{"compound": "a-InGaZnO₄ at a low density of 5.24 g/cm³", "system": "In atom (with a share of the trapped electrons; neighbours O at 2.05, 2.16 and 2.30 Å; nearest metal In at 2.76 Å; 2.13 Å from the defect) at an O vacancy (charge 0; the missing O was bonded to 2 In and 2 Zn; nearest metals In at 2.1 Å, In at 2.1 Å, Zn at 2.5 Å, Zn at 2.6 Å and Ga at 3.7 Å)", "method": "HSE06 on r²SCAN geometries", "remark": "such values missed their lab check, which had only other elements; a learned potential made the glass; includes a lasting rearrangement of the glass", "nuclear quadrupole interaction constant C_Q(¹¹⁵In) [MHz]": -389, "η (EFG)": 0.62}